## BiCa3P (P2_1/m)
r2SCAN shifted to the HSE06 gap + SOC results
index of refraction for b-polarized light (589 nm): 3.22
n(589 nm) at 8° from the a axis: 3.53
n(589 nm) nearly ⊥ ab: 3.81

## barium metavanadate (P2_1/c)
r2SCAN shifted to the HSE06 gap results
refractive index at 589 nm for light polarized almost perpendicular to the bc plane: 2.25
index of refraction for b-polarized light (589 nm): 2.31
principal index of refraction at λ = 589 nm with vibration direction 10° from c: 2.40